First-principles data

HSE06+D3 predicts that monoclinic PtHgCl6 (C2/m) has a d_min(Hg–first shell) of 2.597 Å and a maximum first-shell bond length around mercury of 2.922 Å.
r2SCAN meta-GGA predicts that Mg2CdHgSe4 (Pm) has a d_min(Hg–first shell) of 2.643 Å and a maximum first-shell bond length around mercury of 3.187 Å.
HSE06 hybrid DFT gives rhombohedral HgMgO2 (R-3m) (at 8 GPa) (remark: doubtful: two programs disagree under PBEsol) a d_min(Hg–first shell) of 1.964 Å and a maximum first-shell bond length around mercury of 1.964 Å.